Within PBEsol, Mn2ZrTiO6 (R3) (remark: not the ground state) is found to have a conduction-band effective mass of 2.74 m0.
In2TeO (Ama2, #40) was studied in LDA (remark: doubtful: the gap is so narrow that the bands may be inverted), where its conduction-band effective mass equals 0.16 m0.
Within LDA, ordered Mg0.5Zn0.5Cl2 (C2/m, #12) ((100) biaxial strain, ε = +2.4%) is found to have a conduction-band effective mass of 0.40 m0.
alpha-germanium telluride (R3m, #160) ((0001) biaxial strain, ε = -1.5%) was studied in PBEsol (remark: doubtful: the gap is so narrow that the bands may be inverted), where its conduction-band effective mass equals 0.09 m0.
Within r2SCAN, HgP2 (P21/c, #14) (remark: doubtful: the gap is so narrow that the bands may be inverted) is found to have a conduction-band effective mass of 0.20 m0.
Within mBJ, Zn2Hg2CdS5 (Imm2, #44) (+1.5% (010) biaxial strain, out-of-plane dimension fixed) is found to have a conduction-band effective mass of 0.23 m0.
Within PBE, Ta2LiCsO6 (Fm-3m, #225) is found to have a conduction-band effective mass of 0.40 m0.
Sn3As4 (P-43m, #215) was studied in PBEsol+D3(BJ), where its conduction-band effective mass equals 0.24 m0.
niobium pentoxide (Cmmm, #65) (+1% uniaxial deformation along [001]) was studied in r2SCAN (remark: doubtful), where its conduction-band effective mass equals 0.42 m0. Measurements on Nb2O5 (α) find an electron mass of 4 m_e (oxygen-deficient, n-type, Seebeck effect).
ordered Sn0.25Si0.75O2 (Immm, #71) was studied in LDA, where its conduction-band effective mass equals 0.34 m0.
GeSi2N4 (Pm, #6) (-1% uniaxial deformation along [001]) was studied in AM05, where its conduction-band effective mass equals 0.40 m0.
Within PBE+D3(BJ), Al3PAsSb (Cm, #8) is found to have a conduction-band effective mass of 0.33 m0.
Within PBEsol, Ti2ZrBa3O9 (P4mm, #99) (P = 10 GPa) is found to have a conduction-band effective mass of 0.60 m0.
lanthanum aluminate (P3m1, #156) was studied in revPBE, where its conduction-band effective mass equals 0.39 m0.
Within r2SCAN, PdLi2S2 (Immm, #71) is found to have a conduction-band effective mass of 0.42 m0.
Within PBEsol, Zn3SeTe2 (I-4m2, #119) is found to have a conduction-band effective mass of 0.08 m0.
Within r2SCAN+D3(BJ), Al2Ge4O11 (P-1) (+1% uniaxial strain along [010]) is found to have a conduction-band effective mass of 0.44 m0.
Ga2InAlO6 (R3, #146) (same cell size and shape as ScInGa2O6) was studied in PBEsol, where its conduction-band effective mass equals 0.21 m0.
SrNbAsO6 (P312) was studied in SCAN, where its conduction-band effective mass equals 0.71 m0.
Mg3Zn2S5 (I4/mmm) was studied in LDA, where its conduction-band effective mass equals 0.54 m0.
Within r2SCAN, CdZn2Mg3S3Se3 (P31m, #157) is found to have a conduction-band effective mass of 0.18 m0.
Within GLLB-SC, spinel Y2CdSe4 (sheared by +2.25% between the [110] and [001] axes) is found to have a conduction-band effective mass of 0.20 m0.
PtNa2O6 (R-3, #148) was studied in PBE (remark: doubtful), where its conduction-band effective mass equals 0.97 m0.
Within PBE, ScPb2BiO6 (Fm-3m) (on the lattice of ScPb2TaO6) is found to have a conduction-band effective mass of 0.41 m0.
thallium arsenic selenide (R3m, #160) ((10-10) biaxial strain, ε = -1%) was studied in PBE, where its conduction-band effective mass equals 0.40 m0.
ordered Sn0.5Si0.5O2 (P63, #173) was studied in PBE, where its conduction-band effective mass equals 0.59 m0.
ZnSiO3 (Imm2) (+2.4% biaxial strain in the (100) plane) was studied in PBEsol, where its conduction-band effective mass equals 0.31 m0.
ZnCd3MgTe5 (Cm, #8) was studied in LDA, where its conduction-band effective mass equals 0.07 m0.
Within LDA, arsenic triiodide (R-3, #148) is found to have a conduction-band effective mass of 0.39 m0.
Within LDA, cinnabar (mercury sulfide) (P3221, #154) is found to have a conduction-band effective mass of 0.79 m0. Experiment gives HgS (zinc blende, F-43m) an electron mass of 0.05 m_e.
Within PBE, ZrAl2SrO6 (R32, #155) (P = 8 GPa) is found to have a conduction-band effective mass of 1.43 m0.
Sc4InAl3N8 (C2/m) (-0.5% uniaxial strain along [100]) was studied in PBE, where its conduction-band effective mass equals 0.49 m0.